Calculated properties

LaCa$_2$LiSeS$_3$ in Pnma; r²SCAN; density ρ 3.43 g cm⁻³; formation energy ΔE$_{cp}$ relative to the most competing phases 42 meV atom⁻¹; cohesive energy (E$_{coh}$) 4.86 eV atom⁻¹
AuPd$_2$Ti$_3$BN$_2$ in P2/m; r²SCAN; density ρ 9.16 g cm⁻³; formation energy ΔE$_{cp}$ relative to the most competing phases 88 meV atom⁻¹; cohesive energy (E$_{coh}$) 5.72 eV atom⁻¹; total DOS at the Fermi energy 0.46 per eV per atom
AlYO$_3$ in Imma; r²SCAN; density ρ 5.38 g cm⁻³; cohesive energy (E$_{coh}$) 6.86 eV atom⁻¹; vs lab value: AlYO3 (orthorhombic, Pnma): density = 5.35 g/cm³ (single crystal, undoped)
Mo$_3$W$_{10}$TiS in P4/nmm; r²SCAN; density ρ 15.29 g cm⁻³; formation energy ΔE$_{cp}$ relative to the most competing phases 31 meV atom⁻¹; cohesive energy (E$_{coh}$) 7.14 eV atom⁻¹; total DOS at the Fermi energy 0.40 per eV per atom
CaCN$_2$ in R$\bar{3}$m; r²SCAN+rVV10; density ρ 2.32 g cm⁻³; formation energy ΔE$_{cp}$ relative to the most competing phases -451 meV atom⁻¹; cohesive energy (E$_{coh}$) 5.94 eV atom⁻¹; vs lab value: density = 2.29 g/cm³ (given as specific gravity)
Gd$_2$O$_5$ in C2/m; r²SCAN+rVV10; density ρ 6.53 g cm⁻³; formation energy ΔE$_{cp}$ relative to the most competing phases 106 meV atom⁻¹; cohesive energy (E$_{coh}$) 5.90 eV atom⁻¹
ordered Cs$_{0.5}$Li$_{0.5}$Sn in P$\bar{1}$; r²SCAN+rVV10; density ρ 4.40 g cm⁻³; formation energy ΔE$_{cp}$ relative to the most competing phases 58 meV atom⁻¹; cohesive energy (E$_{coh}$) 2.68 eV atom⁻¹
Cu$_2$Bi$_2$Sr$_3$O$_8$ in Ccc2; GGA-PBEsol; density ρ 6.75 g cm⁻³; formation energy ΔE$_{cp}$ relative to the most competing phases 23 meV atom⁻¹; total DOS at the Fermi energy 0.13 per eV per atom
GaZnLuO$_4$ in P2/m; r²SCAN; density ρ 7.44 g cm⁻³; formation energy ΔE$_{cp}$ relative to the most competing phases 34 meV atom⁻¹; cohesive energy (E$_{coh}$) 5.44 eV atom⁻¹
ZnCo$_4$Ta$_3$ in R$\bar{3}$m; r²SCAN; density ρ 12.80 g cm⁻³; formation energy ΔE$_{cp}$ relative to the most competing phases 16 meV atom⁻¹; cohesive energy (E$_{coh}$) 5.73 eV atom⁻¹; total DOS at the Fermi energy 0.44 per eV per atom
Zn$_3$RuH in Imma; r²SCAN; density ρ 8.65 g cm⁻³; formation energy ΔE$_{cp}$ relative to the most competing phases 141 meV atom⁻¹; cohesive energy (E$_{coh}$) 2.61 eV atom⁻¹; total DOS at the Fermi energy 0.45 per eV per atom
CsRh4Ge3 in P4/nmm; r²SCAN+rVV10; density ρ 7.56 g cm⁻³; formation energy ΔE$_{cp}$ relative to the most competing phases 60 meV atom⁻¹; cohesive energy (E$_{coh}$) 4.96 eV atom⁻¹; total DOS at the Fermi energy 0.53 per eV per atom
Ga$_2$CuSi$_4$O$_{12}$ in P2$_1$; r²SCAN+U+rVV10; density ρ 3.85 g cm⁻³; formation energy ΔE$_{cp}$ relative to the most competing phases 40 meV atom⁻¹
ZnNi$_2$Mn in Fm$\bar{3}$m; r²SCAN; density ρ 8.30 g cm⁻³; formation energy ΔE$_{cp}$ relative to the most competing phases -7 meV atom⁻¹; cohesive energy (E$_{coh}$) 3.78 eV atom⁻¹; total DOS at the Fermi energy 0.25 per eV per atom
Ti3Ta2Ir3O in P63/mcm; GGA-PBEsol; density ρ 13.91 g cm⁻³; formation energy ΔE$_{cp}$ relative to the most competing phases 85 meV atom⁻¹; total DOS at the Fermi energy 0.49 per eV per atom
Hf$_5$BN$_3$ in Cm; r²SCAN; density ρ 12.95 g cm⁻³; formation energy ΔE$_{cp}$ relative to the most competing phases 40 meV atom⁻¹; cohesive energy (E$_{coh}$) 7.30 eV atom⁻¹; total DOS at the Fermi energy 0.33 per eV per atom
Be$_4$ZnSe$_4$S in P2$_1$; r²SCAN+rVV10; density ρ 4.28 g cm⁻³; cohesive energy (E$_{coh}$) 4.06 eV atom⁻¹
Sr2Cu2CoO2S2 in I4/mmm; r²SCAN; density ρ 5.44 g cm⁻³; formation energy ΔE$_{cp}$ relative to the most competing phases 59 meV atom⁻¹; cohesive energy (E$_{coh}$) 4.63 eV atom⁻¹
LaKTeO$_5$ in Pnma; r²SCAN; density ρ 4.56 g cm⁻³; cohesive energy (E$_{coh}$) 4.73 eV atom⁻¹
Cd2In2Se5 in C2; r²SCAN+rVV10; density ρ 5.50 g cm⁻³; formation energy ΔE$_{cp}$ relative to the most competing phases 14 meV atom⁻¹; cohesive energy (E$_{coh}$) 3.09 eV atom⁻¹
KBa2Mo2ReO12 in C2/c; r²SCAN; density ρ 4.87 g cm⁻³; formation energy ΔE$_{cp}$ relative to the most competing phases 6 meV atom⁻¹; cohesive energy (E$_{coh}$) 5.73 eV atom⁻¹
Be$_6$MgN$_4$ in R$\bar{3}$m; r²SCAN; density ρ 2.72 g cm⁻³; cohesive energy (E$_{coh}$) 4.81 eV atom⁻¹; total DOS at the Fermi energy 0.045 per eV per atom
CoPt2 in P-3m1; r²SCAN; density ρ 17.56 g cm⁻³; formation energy ΔE$_{cp}$ relative to the most competing phases 40 meV atom⁻¹; cohesive energy (E$_{coh}$) 5.48 eV atom⁻¹; total DOS at the Fermi energy 0.84 per eV per atom
LiV2CS2 in P-3m1; r²SCAN; density ρ 4.06 g cm⁻³; formation energy ΔE$_{cp}$ relative to the most competing phases 122 meV atom⁻¹; cohesive energy (E$_{coh}$) 5.09 eV atom⁻¹; total DOS at the Fermi energy 0.25 per eV per atom
Ga$_2$Th$_2$NaGe$_2$N$_2$ in P$\bar{3}$m1; r²SCAN+rVV10; density ρ 7.04 g cm⁻³; formation energy ΔE$_{cp}$ relative to the most competing phases 9 meV atom⁻¹; cohesive energy (E$_{coh}$) 5.14 eV atom⁻¹; total DOS at the Fermi energy 0.25 per eV per atom
La$_3$SbN in Cmcm; r²SCAN; density ρ 6.74 g cm⁻³; cohesive energy (E$_{coh}$) 5.05 eV atom⁻¹; total DOS at the Fermi energy 0.467 per eV per atom
WOs3 in P63/mmc; r²SCAN; density ρ 21.68 g cm⁻³; formation energy ΔE$_{cp}$ relative to the most competing phases -4 meV atom⁻¹; cohesive energy (E$_{coh}$) 8.13 eV atom⁻¹; total DOS at the Fermi energy 0.79 per eV per atom
Ba$_3$PdV$_4$P$_8$O$_{32}$ in P1; r²SCAN+U; density ρ 3.72 g cm⁻³; formation energy ΔE$_{cp}$ relative to the most competing phases 26 meV atom⁻¹
SnZn$_3$Cu$_2$Ni$_2$ in I$\bar{4}$2d; HSE; density ρ 8.72 g cm⁻³; formation energy ΔE$_{cp}$ relative to the most competing phases 45 meV atom⁻¹
Al$_5$Ni$_8$Mn$_7$ in P4/mmm; r²SCAN; density ρ 6.58 g cm⁻³; formation energy ΔE$_{cp}$ relative to the most competing phases 27 meV atom⁻¹; cohesive energy (E$_{coh}$) 4.30 eV atom⁻¹; total DOS at the Fermi energy 0.55 per eV per atom
V$_6$LuS$_8$ in P$\bar{3}$m1; r²SCAN; density ρ 4.70 g cm⁻³; formation energy ΔE$_{cp}$ relative to the most competing phases 34 meV atom⁻¹; cohesive energy (E$_{coh}$) 5.18 eV atom⁻¹
hexagonal NiMg$_2$ in P6$_2$22; r²SCAN; density ρ 3.55 g cm⁻³; formation energy ΔE$_{cp}$ relative to the most competing phases -31 meV atom⁻¹; cohesive energy (E$_{coh}$) 2.81 eV atom⁻¹; total DOS at the Fermi energy 0.47 per eV per atom; vs lab value: density = 3.46 g/cm³ (NiMg2 type)